| Formula | System | Method | Remark | log10 of the equilibrium fractional coverage of the molecular (non-dissociated) precursor state at 250 °C, ignoring its reactions |
|---|---|---|---|---|
| pristine TiN(100) | bis(cyclopentadienyl)dimethylhafnium adsorbed, 1.16 nm² slab cell, gas phase at 10 Pa | transition-state theory on optB88-vdW//r2SCAN+rVV10 | not checked against measurements | -5.5 |
| clean tungsten (110) surface | iodoethane adsorbed, 1.13 nm² slab cell, gas phase at 10 Pa | transition-state theory on rev-vdW-DF2//r2SCAN+rVV10 | this method missed its lab check on desorption | -0.3 |
| amorphous Si3N4, surface groups: 4.3 NH2/nm² + 4.3 NH/nm² | (2,4-dimethylpentadienyl)(ethylcyclopentadienyl)ruthenium adsorbed on a full inhibitor layer of butanal (bound by butanal → C4H8O*; 0.9 per nm²), 1.16 nm² slab cell, gas phase at 10 Pa | transition-state theory on rev-vdW-DF2//r2SCAN+rVV10 | not checked against measurements; crowded by its periodic images; one patch of a glass that a learned potential made; the slab has a lower form; with estimated vibrations | -6.9 |
| clean ruthenium (0001) surface | tetrakis(dimethylamido)titanium adsorbed on a full inhibitor layer of acetylacetone (enol) (bound by Hacac → C5H7O2* + ½ H2; 2.5 per nm²), less one molecule per cell,, 1.57 nm² slab cell, gas phase at 10 Pa | transition-state theory on optB88-vdW//r2SCAN+rVV10 | not checked against measurements; with estimated vibrations | -5.5 |
| amorphous Al2O3 with 7.2×10¹⁴ OH/cm² | pyrrole adsorbed, 1.11 nm² slab cell, gas phase at 10 Pa | transition-state theory on r2SCAN+rVV10 | not checked against measurements; includes a surface proton's move; one patch of a glass that a learned potential made; the slab has a lower form | -3.7 |
| SiOCH model surface of methylated a-SiO2 (2.8 Si-CH3/nm², 1.4 OH/nm²) | bis(acetylacetonato)dicarbonylruthenium adsorbed on a full inhibitor layer of (dimethylamino)trimethylsilane (bound by SiMe3(NMe2) + H* → SiC3H9* + C2H7N; 0.7 per nm²), 1.45 nm² slab cell, gas phase at 10 Pa | transition-state theory on optB88-vdW//r2SCAN+rVV10 | not checked against measurements; one patch of a glass that a learned potential made; the slab may have a lower form; with estimated vibrations | -3.2 |